compound & system & theory & remark & isotropic hyperfine constant A_iso of ¹H [MHz] & principal value of A(¹H) with the smallest magnitude [MHz] & intermediate-magnitude principal value of the ¹H hyperfine tensor [MHz] & largest-magnitude eigenvalue of the ¹H hyperfine matrix [MHz] \\
\hline
amorphous form of InGaZnO₄ & H atom (neighbours Ga at 1.60 Å (which has 3 O); nearest O at 2.62 and 2.77 Å) at an O vacancy holding one H (charge 0; as H on metal; the missing O was bonded to 1 In, 1 Ga and 1 Zn; nearest metals Ga at 1.8 Å, In at 2.0 Å, Zn at 2.5 Å, Zn at 2.8 Å and Ga at 3.6 Å) & LAK on r²SCAN geometries & not checked against measurements; a learned potential made the glass; it may ionize in a larger cell; this form is never the stable one in HSE06 & 110 & 106 & 107 & 117 \\